Simulation summary

Sc3Y2 (space group I4/mmm), (110) surface plane, 4.8-Å-thick slab by DFT (r2SCAN) (remark: doubtful: it includes the strain energy of another functional's geometry) → specific surface energy 1.1 J/m²
Pt3U (space group P63/mmc) by hybrid DFT (HSE06) → density of states N(E) averaged over approximately EF ± 0.2 eV 0.523 states/eV per atom, spin polarization near the Fermi level 68.74 %, largest local magnetic moment (spin contribution) 1.601 μ_B; vs expt.: ordered moment = 0.02 μB (for U, neutron diffraction)
CuSTl (space group P4/nmm) by evGW0@r2SCAN → calculated electronic band gap 0.4 eV
Mg3Cd3Se4Te2 (space group P3m1), As substituting for Te (next to 4 Cd), 1 in 8 by TASK (remark: doubtful: the moment doesn't fit the electron count, so bands are partly filled on this k-mesh) → calculated largest gap near EF 1.774 eV, calculated energy gap between occupied and unoccupied states 0.000 eV